Calculated properties

compound, space group, functional, result
ZnSn2Cl6, P1, "r2SCAN with the gap of HSE06, with independent particles", film extinction coefficient at 193 nm 1.25; optical constant n of the film at a wavelength of 193 nm 1.98
Rb4Re2O9, C2, r²SCAN, incompressibility 28 GPa
La3ThSi8, P-4m2, r²SCAN, incompressibility 88 GPa
Zn2Ni3O8, P63mc, r2SCAN+U+rVV10, modulus of rigidity 68 GPa; tensile modulus 182 GPa
KNbWO6, P2, r2SCAN+U, theoretical direct gap E_g^dir 2.74 eV; theoretical SOC-corrected band gap 2.55 eV
MgZr2N3, I41/amd, r²SCAN, volume 11.6 Å3/atom
Tl2MgS4, Fd-3m, r2SCAN+rVV10, modulus of rigidity 17 GPa; tensile modulus 46 GPa
HfGeS4, C2/m, "r2SCAN with the gap of HSE06, with independent particles", film extinction coefficient at 193 nm 1.05; optical constant n of the film at a wavelength of 193 nm 2.56
(011)-oriented YTcB2 surface, Pnma, r²SCAN, specific surface energy 2.31 J/m2
NdAsSe, P21/m, r2SCAN+rVV10, ΔE_f -1.72 eV per atom
Ru6Ag6ZnAlGe2Si2, P4mm, "r2SCAN, harmonic", "softest optical mode frequency at the Γ point (r2SCAN, negative for an unstable mode) 20 cm^-1; largest vibrational wavenumber at the Brillouin-zone centre (r2SCAN, LO shift omitted) 371 cm^-1; r2SCAN frequency of the softest cell-doubling mode (imaginary shown as negative) -81 cm^-1; r²SCAN minimum phonon frequency (negative if imaginary, otherwise set to 0) -81 cm^-1; r²SCAN maximum phonon frequency ω_max 372 cm^-1"
(110)-oriented Li2Cd3GeTe3SeS2 surface, P1, r2SCAN+rVV10, specific surface energy 0.42 J/m2